bare silicon (001) surface with a 2×1 reconstruction, band of the Si-Si stretch of SiH2 bonded to two Si (mixed with the motion of the slab's own bonds; the lower in wavenumber of 2 such; one mode per cell) at the reacting site after the step SiH2(g) → SiH2* (at the two atoms of one dimer (bare Si and bare Si)), 2.4 nm² surface cell / rev-vdW-DF2 (remark: not checked against measurements; the product may have lower forms; less sure, as it couples to atoms that were held) / per-cell infrared absorption intensity for light polarized normal to the surface 0.0 km/mol
reaction AlCl2(g) → AlCl(g) + Cl(g) / CCSD(T)//ωB97X-D3(BJ) (remark: not checked against measurements) / BDE(0 K) 2.95 eV
α-cristobalite SiO2 (101) with silanol number αOH = 4.9 nm⁻² (single silanols), C atom (in C8H8O2Ru; bonded to H, 2 C and Ru; one of 4 alike) of the adsorbed product of the step Ru(chd)(CO)3 → Ru(chd)(CO)2* + CO (chd = 1,3-cyclohexadiene), areal coverage of 0.61 per square nanometer / PBEsol ΔSCF on r²SCAN+rVV10 geometries (remark: not checked against measurements; the product may have lower forms) / core-level C 1s binding-energy shift (relative to C bonded to H, 2 C and Ru in gaseous Ru(chd)(CO)3, 1.43, 1.51 and 2.22 Å from its heavy neighbours) -0.34 eV
a-In–Ga–Zn–O with cation ratio In:Ga:Zn = 2:2:1, O atom (bonded to 4 In and 1 Ga at 1.93 to 2.49 Å), defect-free quenched configuration #2 / LAK on r²SCAN geometries (remark: such values missed their lab check; a learned potential made the glass) / ¹⁷O quadrupolar coupling constant C_Q 1.62 MHz
bare (110) face of molybdenum, reaction GaMe3 → C3H8Ga* + H* (by C-H scission; GaMe3 = trimethylgallium), 10 Pa gas pressure, 1.12 nm² cell / transition-state theory on rev-vdW-DF2//r²SCAN+rVV10 (remark: this method missed its lab check on sticking probabilities; a lower, reacted state exists; with estimated vibrations) / Arrhenius activation energy of the surface reaction starting from the adsorbed state at 250 °C 0.44 eV / common logarithm of the forward reaction rate coefficient (per second, from the adsorbed state) at 250 °C 9.8 / log10 kr (reverse reaction, kr in s⁻¹) at 250 °C 4.3 / log10 γ (γ = reaction probability per collision) at 250 °C 0.0
CH3CH(CH3)NCH2 on the mixed aluminum/nickel-terminated NiAl (110) surface / detailed balance with unit sticking on rev-vdW-DF2 (remark: this method missed its lab check on binding energies) / base-10 logarithm of the desorption rate constant in s⁻¹ at 200 °C 5.7 / base-10 logarithm of the desorption rate constant in s⁻¹ at 300 °C 7.9 / base-10 logarithm of the desorption rate constant in s⁻¹ at 400 °C 9.4
shandite-type Pd3Tl2S2, structure optimized with r2SCAN / LAK / product of bulk resistivity and electron mean free path for current along a, with constant mean free path 24.9 ×10⁻¹⁶ Ω m² / c-axis ρ₀λ figure of merit in the constant-mean-free-path approximation 23.5 ×10⁻¹⁶ Ω m² / product of bulk resistivity and electron mean free path ρ0λ (constant λ, conductivity averaged over directions) 24.4 ×10⁻¹⁶ Ω m²
a-In–Ga–Zn–O with cation ratio In:Ga:Zn = 4:2:3, O atom (bonded to 2 In and 2 Zn; 2.89 Å from the defect) at interstitial H (charge -1; as H on metal; nearest metals In at 1.8 Å, Ga at 2.3 Å, Ga at 2.7 Å, Zn at 2.8 Å and Zn at 3.0 Å) / r2SCAN meta-GGA (remark: not checked against measurements; a learned potential made the glass; usually not the lowest form at this charge; without the cell's charged background, about 0.2 eV higher per unit of positive charge; with the core hole its sign may differ) / O 1s XPS binding energy shift (initial-state approximation) referenced to the mean of all O sites in the defect-free film -0.01 eV / O 1s binding energy shift in the initial-state approximation, relative to the same atom without the defect -0.11 eV
thermal ALD of Ru on Ru(0001) from Ru(dmbd)(CO)3, then N2H4, doses: 10 Pa for 2 s then 100 Pa for 10 s, with 5 s purges, dmbd: 2,3-dimethylbutadiene / a mean-field microkinetic model on optB88-vdW//rev-vdW-DF2 (worse than guessing on published processes) (remark: this model missed its lab check; the model has no sink for the precursor's carbon, so any that stays limits growth; no growth of Ru, with solid C favoured; that may be false, as this functional puts deposition too far uphill) / net areal density of Ru atoms added per cycle at 100 °C 0.00 atoms/nm² / net areal density of Ru atoms added per cycle at 200 °C 0.00 atoms/nm²
low-density non-crystalline InGaZnO4 (mass density 5.24 g/cm³), O atom (bonded to 3 Ga; 3.22 Å from the defect) at interstitial H (charge -1; as a hydroxyl; nearest metals In at 2.6 Å, Zn at 2.6 Å, Ga at 3.0 Å, Ga at 3.0 Å and Ga at 3.1 Å) / LAK on r²SCAN geometries (remark: such values missed their lab check; a learned potential made the glass; metals trap two of the electrons, and in HSE06 such forms are almost never as stable as charge +1; the sign means little, as η is near 1) / ¹⁷O quadrupolar coupling constant C_Q 3.44 MHz
Gd-doped rutile TiO2 with 1 Gd replacing Ti and 1 interstitial H per 8 formula units, lowest in energy of the arrangements tried, relaxed to σij = 0, P1 space group, indexed on the ideal rutile cell with a ≤ b / DFT (PBEsol) (remark: the same calculation in r2SCAN+rVV10 missed its lab check; the cell is polar, so this may be a frozen ferroelectric's response; undoped rutile TiO2 comes out much too soft) / soft-mode frequency (E ∥ a) 185 cm-1 / soft-mode wavenumber along b 185 cm-1 / wavenumber of the soft transverse optical phonon polarised along c 108 cm-1 / soft-mode share of the a-axis lattice permittivity 0.23 / ratio of the soft-mode dielectric strength to the ionic permittivity along b 0.22 / fractional soft-mode contribution to ε_ion along c 0.33
the aqueous equilibrium [AuI(H2O)] + I⁻ ⇌ [AuI2]⁻ + H2O / r²SCAN-D4/SMD//B3LYP-D4 with no outer waters (remark: the same calculation in ωB97M-V/SMD missed its lab check; the method's mean absolute error on like measurements is 8.8 log units) / common logarithm of the equilibrium binding constant at 25 °C 14.7
reaction Co(acac)2(g) + 11 H2(g) → Co(s) + 2 CH3CHCH2(g) + 4 CH4(g) + 4 H2O(g), acac: acetylacetonate / RPBE//rev-vdW-DF2 (remark: this method missed its lab check, putting depositions too far uphill) / ZPE-uncorrected reaction energy (electronic energies only) -6.98 eV / ΔG_rxn (200 °C, each gas at 1 bar) -5.27 eV / ΔG_rxn (300 °C, each gas at 1 bar) -5.24 eV / ΔG_rxn (400 °C, each gas at 1 bar) -5.18 eV
HCl on clean TiN(100), coverage 0.86 per nm², reacted: split into Cl (on Ti) and H (on Ti), 1 Cl-H bond opened / vdW-DF2 / shortest adsorbate–surface Cl–Ti distance 2.36 Å
a stack of amorphous HfO2 between TiN(001) electrodes, interface 1 / LAK (remark: one small model of the interface; the same calculation in HSE06 failed its lab check) / n-type Schottky barrier height (metal Fermi level to oxide CBM) 1.04 eV
ligand substitution in aqueous medium ([Ti(OH)4(H2O)2] + NH3 ⇄ [Ti(NH3)(OH)4] + 2 H2O) / ωB97M-V/SMD//B3LYP-D4 with 12 explicit outer waters plus a DLPNO-CCSD(T) correction found without them (remark: not checked against measurements, and ωB97M-V/SMD's mean absolute error on binding constants is 1.8 log units) / log K value for the reaction at 25 °C 4.2
chlorinated m-HfO2(-111) (2.3 terminal Cl/nm², 6.9 bridging Cl/nm²), butanethiol adsorbed, surface cell area 1.31 nm² / r²SCAN+rVV10 (remark: not checked against measurements; includes the strain of a crowded layer) / adsorption energy of the intact molecule, negative when bound -0.53 eV
zincblende SiGe, complex of interstitial H and a Si vacancy defect, an ordered alloy, charge -1, spin 1, about C3v symmetry, nucleus: Ge with 3 Si at 2.40 to 2.43 Å and 1 H at 2.74 Å, with the most spin, mean of 3 alike / r²SCAN on HSE06 geometries (remark: the isotropic part lacks core polarization) / ⁷³Ge isotropic HF parameter a -96.3 MHz / b(⁷³Ge) (hyperfine tensor with A∥ = a + 2b) -6.69 MHz
wurtzite cadmium(II) selenide [No. 186], interstitial Zn, at the chemical-potential limit giving the lowest formation energy, Δμ(Zn) = -0.2 eV (elemental reference) / r²SCAN+rVV10 with HSE06 band edges (remark: a lower state may be missing; not checked against measurements) / energy of formation for net charge 0 with the electron chemical potential at the VBM 2.00 eV
(10-10) face of AlN with one F adsorbed on each topmost Al site and one H on each topmost N site, etch step *AlF + *N + HF(g) + H2O(g) → *AlF-F + *N-H + H2O(g) (HF splitting its H-F bond over AlF and N, with H2O as the proton's relay), cell area 0.93 nm² / r²SCAN+rVV10 / equilibrium length of the product's new Al-F bond 1.91 Å / equilibrium length of the product's new N-H bond 1.03 Å
gas-phase reaction Ir(MeCp)(C2H4)2 → Ir(C2H4)2 + MeCp / a collision-limit estimate on PBE0-D3(BJ) (remark: not checked against measurements) / log10(k∞,max/s⁻¹) at 200 °C -17.7 / log10(k∞,max/s⁻¹) at 300 °C -11.0 / log10(k∞,max/s⁻¹) at 400 °C -6.3
cubic indium(III) phosphide [No. 216], substitutional O on the P site / r²SCAN+rVV10 / number of singly occupied orbitals in the +1 charge state 0.0 / number of singly occupied orbitals in the 0 charge state 1 / number of singly occupied orbitals in the -1 charge state 0.0 / on-site magnetic moment of O in the 0 charge state, integrated over the PAW sphere 0.04 μB
clean germanium (001) surface with a 2×1 reconstruction, reaction Sn (adatom) + Ge (top layer) → Sn (top layer) + Ge (adatom) (an adatom's exchange into the top layer), 2.56 nm² supercell / r²SCAN+rVV10 (remark: its electronic state is in doubt) / zero-point correction to the activation barrier -0.01 eV
gaseous OsCp, name: (cyclopentadienyl)osmium / B2GP-PLYP-D3(BJ)//ωB97X-D3(BJ) (remark: not checked against measurements; a structure keeps a stray imaginary mode; a ground state's spin is unsure) / EA_adiab 0.74 eV